Simulation summary

With r²SCAN, we obtain for KTl(SeH)2 (I4/m) an in-plane (ab) hole effective mass of 0.72 m_e and a hole effective mass along c of 1.3 m_e.
With r²SCAN, we obtain for Hf2ZrPt2 (No. 127) a L* value of 80, an a* (CIELAB colour) of 0.00, a CIELAB b* of 4 and a CIELAB chroma C* of 4.
Calculations on Rb5H3Cl2 (No. 12) with HSE06 yield a computed bandgap of 4.2 eV.
Calculations on shandite Rh3Sn2S2 with r²SCAN yield a DOS at E_F with SOC of 0.54 per eV per atom.
With r²SCAN shifted to the HSE06 gap, we obtain for Ba2AgScO4 (No. 123) a direct optical absorption onset E_onset at 1 μm⁻¹ of 3.42 eV, a computed absorption threshold measured from the band-gap energy of 0.25 eV, a direct optical absorption onset E_onset at 10 μm⁻¹ of 4.01 eV, a direct optical absorption coefficient α at λ = 589 nm of 0.00 per μm and an ideal PCE at 0.5 μm absorber thickness (direct transitions only) of 1.5 %.
Calculations on La6As5S (C2/m) with r²SCAN+rVV10 yield a maximum ρλ over the transport axes of 43.0 ×10⁻¹⁶ Ω m².
Calculations on VCr2Ir3 (No. 65) with r²SCAN yield a DOS at the Fermi level of 0.62 per eV per atom.
With r²SCAN, we obtain for Sr3GaSn3 (No. 12) an enthalpy of formation of -0.7 eV per atom.
With r²SCAN, we obtain for Pd2RhSb (No. 216) a Pd 4d orbital occupancy per atom of 9.4, an occupied Pd 4d band centre relative to E_F of -2.96 eV, a Rh 4d orbital occupancy per atom of 8.5, an occupied Rh 4d band centre relative to E_F of -2.39 eV, a Sb 5s orbital occupancy per atom of 1.5 and an occupied Sb 5s band centre relative to E_F of -10.64 eV.
Calculations on Cr2P3TeO12 (No. 9) with r²SCAN+U yield a N_V (300 K) of 8.4e+20 per cm³, a splitting between the top valence band and the next same-spin band of 0.00 eV and an energy offset to the valence-band maximum of the other spin channel of 0.71 eV.
With r²SCAN, we obtain for MnAlSi (No. 129) a magnetic moment at the Mn site of 2.20 Bohr magnetons, a magnetic moment at the Al site of -0.03 Bohr magnetons and a magnetic moment at the Si site of -0.08 Bohr magnetons.
With r²SCAN, we obtain for TiSnSe2 (R-3m) a hyperbolic bandwidth of 0.00 eV and a mean imaginary dielectric constant ε₂ due to interband transitions at wavelengths of 800 to 2500 nm of 25.
Calculations on Ba6PoO8 (No. 225) with HSE06 yield a computed bandgap of 3.2 eV.
Calculations on Sc2Ir2Ga3 (No. 12) with r²SCAN yield a mean imaginary dielectric constant ε₂ due to interband transitions at wavelengths of 800 to 2500 nm of 30.
Calculations on LaRhPdSn2 (No. 129) with HSE06 yield a computed bandgap of 0.0 eV.
With r²SCAN+U, we obtain for Sr2AlV11O22 (No. 38) a magnetization M of 0.0 Bohr magnetons per atom.
With r²SCAN, we obtain for YMg2Ir (No. 63) a main component V_zz of the EFG tensor at Y of 9.25 ×10²¹ V/m², an Y-site field-gradient asymmetry parameter of 0.72, a main component V_zz of the EFG tensor at Mg of 1.62 ×10²¹ V/m², a Mg-site field-gradient asymmetry parameter of 0.88, an absolute value of eQV_zz/h at the magnesium nucleus of 7.80 MHz and a highest pure quadrupole resonance frequency of magnesium of 2.10 MHz.
With r²SCAN+U shifted to the HSE06 gap, we obtain for magnesium cobalt pyrophosphate (No. 14) a refractive index n for 589 nm light polarised at 7° to the c axis of 1.66, a refractive index at 589 nm nearly normal to the bc plane of 1.67 and a n_b(589 nm) of 1.68.
With r²SCAN, we obtain for BaAgF4 (No. 140) a T_N of 5.9 K, a mean-field transition temperature T_MF of 7.4 K, a Curie–Weiss temperature of -7.3 K, a width of the magnon spectrum of 5.3 meV, a maximum magnon velocity of 3.3 km/s and a minimum spin-wave velocity of 1.6 km/s.
Calculations on La3FeSiS7 (No. 173) with r²SCAN yield an electron effective mass m_n* (density of states) of 1.4 m_e, an effective density of states in the conduction band at 300 K of 4.2e+19 per cm³, a gap to the next-higher conduction band in the same spin channel of 0.48 eV, a hole effective mass m_p* of 6.8 m_e, a hole DOS effective mass of 10 m_e and a N_V (300 K) of 8.4e+20 per cm³.
Calculations on Ba5YTe6 (No. 12) with r²SCAN+rVV10 yield a DOS at E_F with SOC of 0.26 per eV per atom.
With r²SCAN, we obtain for CoFeS4 (No. 14) a mean Bader effective charge Q_B of Co of 0.73 e, a mean Bader effective charge Q_B of Fe of 0.81 e and a mean Bader effective charge Q_B of S of -0.39 e.
With HSE06, we obtain for Ba2IrO6 (No. 225) a size of the largest magnetic moment inside any iridium atomic sphere of 0.41 Bohr magnetons.
Calculations on Cs3HSe2O8 (No. 15) with r²SCAN shifted to the HSE06 gap yield a long-wavelength refractive index of 1.62, a clamped-ion dielectric permittivity ε(∞) of 2.62, a refractive index at 589 nm of 1.63, a double refraction at long wavelengths of 0.041, a birefringence (λ = 589 nm) of 0.043 and an Abbe number V_d of 59.
Calculations on CdSnSbAs (No. 9) with r²SCAN+rVV10 yield a Bader volume averaged over Cd sites of 24.9 Å³, a Bader volume averaged over Sn sites of 27.9 Å³, a Bader volume averaged over Sb sites of 39.2 Å³ and a Bader volume averaged over As sites of 32.2 Å³.
Calculations on AgIn5Se8 (No. 111) with r²SCAN+rVV10 yield a mean Bader effective charge Q_B of Ag of 0.28 e, a mean Bader effective charge Q_B of In of 1.11 e and a mean Bader effective charge Q_B of Se of -0.73 e.
Calculations on BaMgBe2F8 (No. 12) with r²SCAN yield a nearest-neighbour bond length d(Be–F) of 1.50 Å, a nearest-neighbour bond length d(Mg–F) of 1.92 Å and a nearest-neighbour bond length d(Ba–F) of 2.67 Å.
Calculations on TiVSb (No. 139) with r²SCAN yield an unscreened intraband plasma energy of 2.74 eV, a minimum principal-axis bare plasma energy ħω_p,min of 2.22 eV, a lowest plasmon energy of 18.36 eV, a solar energy absorption of an opaque layer of 47 %, a T_vis of a 10 nm film of 28 % and a hyperbolic bandwidth of 0.00 eV.
Calculations on CrZn2Ga (No. 123) with r²SCAN yield a reflectance at 450 nm of 63 %, a reflectance at 550 nm of 57 %, a reflectance at 633 nm of 52 % and a reflectance at 650 nm of 52 %.
Calculations on Y3ScAs4 (No. 65) with HSE06 yield a computed bandgap of 0.0 eV.
With r²SCAN, we obtain for Ti8AlC4 (I4/m) an interband part of Im ε(ω) at a photon energy of 3 eV of 15 and an interband part of Im ε(ω) at a photon energy of 5 eV of 9.4.
Calculations on K2Mn2O3 (P21/c) with r²SCAN+U yield a C11 of 106 GPa, a C12 of 49.1 GPa, a C13 of 37.3 GPa, a C22 of 114 GPa, a C23 of 61.9 GPa and a C33 of 105 GPa.